First-principles data

When sample 2 of the P-doped a-Ni₀.₅₀Si₀.₅₀/Si contact (dopant on Si site 4 of the film, coordination shell of 6 Ni) is calculated with HSE06 + spin-orbit coupling, the segregation energy from the bulk is -0.344 eV and the shift of the electron barrier is -0.0388 eV.

We ran r2SCAN (VASP, relaxed, k points: 4) on the selenium dopant replacing silicon at site 4 of atomic plane 3 (coordinated by 4 Si) at the interface between silicon and amorphous Ti₀.₅₀Si₀.₅₀, sample 14 and found that its segregation energy from the bulk is -1.70 eV, its shift of the electron barrier is -0.355 eV and its volume added by the dopant is 4.86 Å³.